DFT results

TaWMoAs3 [#146] was studied in r²SCAN+D3(BJ)-ATM, where its density of states within about 0.2 eV of the Fermi level equals 0.562 states/eV per atom.
Within DFT-LDA, In3Ge [#139] is found to have a volume of 23 Å³ per atom.
Within r2SCAN meta-GGA, TaMoVCrC2 [#99] (+1% [110] uniaxial strain) is found to have a lattice constant a of 3.115 Å, a lattice constant c of 7.119 Å, a density of 9.706 g/cm³, a mean distance to the nearest neighbour of 2.019 Å, a shortest distance from Ta to its first shell of neighbours of 2.147 Å and a longest distance from Ta to its first shell of neighbours of 2.215 Å.
Within SCAN, ZrCrN [#129] is found to have a volume of 12 Å³ per atom.